Computed values

r2SCAN+rVV10 run on one V atom on free-standing pristine monolayer 1T-SnS2 (remark: this method missed its lab check) finished: adsorption energy at the most stable site, relative to the isolated atom (positive = bound) = 6.48 eV, transition-state energy relative to the isolated atom, for passage through the sheet = -2.05 eV, adsorption energy at the most stable site relative to bulk V, negative if more stable than the bulk = -1.57 eV, energy of the penetration transition state referenced to bulk V = 2.86 eV